Calculated properties

## TiSeS₄ (P2/m), -3.6% (100) biaxial strain
LDA results
strong-absorption onset (α = 10 μm⁻¹): 0.934 eV
reflectivity R(λ = 589 nm): 36.50 %
optical constant n at 589 nm: 3.369
k at 589 nm: 1.461
optical constant n at 193 nm: 0.907
k at 193 nm: 1.961

## In₂BSbAs₂ (Imm2), +1% strain along the [100] axis, no transverse cell relaxation
r²SCAN results
DOS near EF (about ±0.2 eV): 0.106 states/eV per atom
strain energy Es: 0.652 meV per atom
stress along the uniaxial loading direction (positive for tension): 0.963 GPa

## IrSbSe (P21/c)
PBEsol results
remark: doubtful: the gap is so narrow that the bands may be inverted
me*: 0.60 m_e

## BaSrZrS4 (P21/m), on the lattice of BaSrTiS4
PBEsol0 results
calculated smallest valence-to-conduction band gap at the same k-point: 3.851 eV